Simulation summary

We ran rev-vdW-DF2 on the reaction cyclo[CH2CHCHCHCHCHCHCH]* → cyclo[CCHCH2CHCHCHCHCH]* + H* on Rh(100) and found that its C-H distance in the transition state (breaking bond) is 1.66 Å, its magnitude of the transition state's imaginary frequency (rigid slab) is 788 cm-1, its net Bader charge on the adsorbate in the transition state is -0.36 e and its zero-point correction to the forward barrier is -0.19 eV. When CH₃OH* dissociation to CH₂OH* + H* on PF₃/Ru(0001) with 2.9 PF₃ species/nm² (periodic surface cell of 1.02 square nanometres) is calculated with rev-vdW-DF2, the C-H distance in the transition state (breaking bond) is 1.52 Å, the magnitude of the transition state's imaginary frequency (rigid slab) is 949 cm-1, the net Bader charge on the adsorbate in the transition state is -0.05 e and the zero-point correction to the forward barrier is -0.17 eV. When loss of one H atom from adsorbed C₂H₅ to the surface, forming C₂H₄* and H*, on Al-terminated Ni₂Al₃(10-11) is calculated with rev-vdW-DF2, the C-H distance in the transition state (breaking bond) is 2.02 Å, the magnitude of the transition state's imaginary frequency (rigid slab) is 237 cm-1, the net Bader charge on the adsorbate in the transition state is -0.83 e and the zero-point correction to the forward barrier is -0.15 eV. We ran rev-vdW-DF2 on the reaction RuCp2* → Ru(cyclo[CCHCHCHCH])(Cp)* + H* on Al-terminated RuAl(100) precovered with 6.2 CH3 per nm² (1.61 nm² cell) and found that its C-H distance in the transition state (breaking bond) is 1.52 Å, its magnitude of the transition state's imaginary frequency (rigid slab) is 1438 cm-1, its net Bader charge on the adsorbate in the transition state is -0.53 e and its zero-point correction to the forward barrier is -0.18 eV. When the elementary step CH₃C(CH₂)NH₂* → CH₂C(CH₂)NH₂* + H* on the Si-terminated (111) surface of NiSi₂ at a preadsorbed Si coverage of 15.6 nm⁻² (periodic surface cell of 1.15 square nanometres) is calculated with rev-vdW-DF2 (remark: the surface itself rearranges; the layer rearranges into a lower form than its reference), the C-H distance in the transition state (breaking bond) is 1.60 Å, the magnitude of the transition state's imaginary frequency (rigid slab) is 816 cm-1, the net Bader charge on the adsorbate in the transition state is -0.64 e and the zero-point correction to the forward barrier is -0.17 eV. We ran rev-vdW-DF2 on the reaction MoCp(CO)2(NO)* → Mo(cyclo[CCHCHCHCH])(CO)2(NO)* + H* on Mo(110) precovered with 9.1 CO per nm² (1.75 nm² cell) (remark: the barrier may be too high, as the path starts above the reactants' lowest state; the layer rearranges into a higher form than its reference, and a lower one may exist) and found that its C-H distance in the transition state (breaking bond) is 1.64 Å, its magnitude of the transition state's imaginary frequency (rigid slab) is 817 cm-1, its net Bader charge on the adsorbate in the transition state is -2.51 e and its zero-point correction to the forward barrier is -0.17 eV. We ran rev-vdW-DF2 on the reaction CHCHCCH* → CHCCHC* + H* on Ir(100) and found that its C-H distance in the transition state (breaking bond) is 1.49 Å, its magnitude of the transition state's imaginary frequency (rigid slab) is 795 cm-1, its net Bader charge on the adsorbate in the transition state is -0.61 e and its zero-point correction to the forward barrier is -0.13 eV. When CH₃NCH₂* → CH₃NCH* + H* on the Sc/Si-terminated ScSi(010) surface (lattice constants c < a < b) is calculated with rev-vdW-DF2, the C-H distance in the transition state (breaking bond) is 1.79 Å, the magnitude of the transition state's imaginary frequency (rigid slab) is 725 cm-1, the net Bader charge on the adsorbate in the transition state is -1.21 e and the zero-point correction to the forward barrier is -0.14 eV.